Simulation summary

According to r2SCAN+rVV10//rev-vdW-DF2, CH₃ adsorbed on the θ-phase CuAl₂ (101) surface, Al/Cu-terminated (slab cell with a surface area of 1.41 nm²) (remark: not checked against measurements; the surface itself rearranges; at best metastable in rev-vdW-DF2; may be far too high, as forms that rebuild the surface were set aside) has a mean adsorption energy (per adsorbate, negative for favorable adsorption) at a surface density of 10.7 nm⁻² of -1.59 eV.
According to RPBE//rev-vdW-DF2, NO adsorbed on Al/Ru-terminated RuAl(110) (slab cell with a surface area of 1.01 nm²) (remark: not checked against measurements) has a mean adsorption energy (per adsorbate, negative for favorable adsorption) at a surface density of 13.8 nm⁻² of -1.25 eV.
At the RPBE//rev-vdW-DF2 level, an adlayer of NO on the Al termination of NiAl(100) (slab cell with a surface area of 1.0 nm²) (remark: not checked against measurements; at best metastable in rev-vdW-DF2; lies above a mixture of thinner and denser layers in rev-vdW-DF2) shows a mean adsorption energy (per adsorbate, negative for favorable adsorption) at a surface density of 10.0 nm⁻² of -2.39 eV.
At the optB88-vdW//rev-vdW-DF2 level, molecularly adsorbed 1,3-cyclohexadiene on Rh (100) (1.16 nm² cell, chd: 1,3-cyclohexadiene) (remark: not checked against measurements) shows a mean adsorption energy (per adsorbate, negative for favorable adsorption) at a surface density of 0.9 nm⁻² of -2.59 eV, a mean adsorption energy (per adsorbate, negative for favorable adsorption) at a surface density of 1.7 nm⁻² of -2.44 eV and a mean adsorption energy (per adsorbate, negative for favorable adsorption) at a surface density of 3.4 nm⁻² of -1.92 eV.